First-principles data

Formula	Space group	System	Functional	Remark	Result
near-interfacial O vacancy in the am-Al2O3/ZnO(11-20) heterostructure	-	2.1 Å into the amorphous Al2O3 from interface 1, total charge +2, reaction: H in the O vacancy + H on a nearby anion → the vacancy + H2	HSE06	one path at one site in one model; only one step of a longer route, starting from an intermediate; not checked against measurements	reverse energy barrier 0.40 eV
amorphous InGaZnO_x (In/Ga/Zn molar ratio 5/1/6)	-	O atom (bonded to 2 In and 3 Zn; 3.85 Å from the defect) at interstitial H (charge +1; as a hydroxyl; nearest metals Ga at 2.6 Å, In at 2.7 Å, In at 2.8 Å, In at 2.9 Å and Zn at 3.3 Å)	HSE06 on r2SCAN geometries	such values missed their lab check; a learned potential made the glass	¹⁷O QCC (C_Q) 2.97 MHz
the aqueous conversion of [Cu(C6H18N4)(H2O)]²⁺ (square pyramidal, doublet, ligand bound by 4 amine N) to [Cu(C6H18N4)]²⁺ (square planar, doublet, ligand bound by 4 amine N)	-	balanced by liquid water; ligand, in any protonation state: triethylenetetramine	ωB97M-V/SMD//B3LYP-D4 with no outer waters	not checked against measurements	standard Gibbs free energy change at 25 °C 5.7 kJ/mol
RhF6 + (CH3)3CNH2 → Rh((CH3)3CNH)F5 + HF (protonolysis, gas phase)	-	-	transition-state theory with Eckart tunneling on PW6B95-D3(BJ)//ωB97X-D3(BJ)	the same calculation in ωB97M-V missed its lab check on rates; in ωB97M-V at 300 °C it's limited by collisions, so only an upper bound; overstated, as the saddle lies below the reactants	log10 k_HPL at 100 °C (k in cm³/molecule/s) -9.5; log10 k_HPL at 200 °C (k in cm³/molecule/s) -9.5; log10 k_HPL at 300 °C (k in cm³/molecule/s) -9.4; log10 k_HPL at 400 °C (k in cm³/molecule/s) -9.4
CF4 adsorbed on Cl-terminated Si(111), with one Cl on each top Si atom	-	molecular adsorbate, areal density 0.87 nm⁻²	RPBE-D3//r2SCAN+rVV10	not checked against measurements	electronic adsorption energy ΔE_ads, exothermic negative -0.09 eV
zinc-blende cadmium telluride	-	Te vacancy, charge 0, atom: Te with 4 Cd at 2.81 to 2.99 Å, 4.5 Å from the defect	HSE06 ΔSCF on r2SCAN geometries	such values missed their lab check, which had only other elements	change in tellurium 3d binding energy from its perfect-crystal value -0.24 eV
zinc-blende GaP	F-43m	interstitial As	r2SCAN with HSE06 band edges	a lower state may be missing; the guest may have taken a host atom's site	average phonon energy for hole capture in charge state -1 30 meV
aminated monoclinic HfO2(001), with 3.8 bridging NH2 and 3.8 bridging OH per nm²	-	surface N atom (bonded to 2 H, O and Hf; donating an H bond to O; 0.1 Å above the adsorbate-free surface's top heavy atom) beside reacted XeF2 (split into Xe (with no bond to the surface) and 2 × F (on Hf)), coverage 0.95 per nm²	HSE06 ΔSCF on r2SCAN+rVV10 geometries	its lab check passed, but had no case like this; the surface is metastable, as it has a lower form; other products may be lower; less sure, as electrons probably drifted into a level that the hole pulls down	N 1s core-level binding energy (CLBE, from the surface's pre-adsorption vacuum level, aligned to one measured peak) 406.28 eV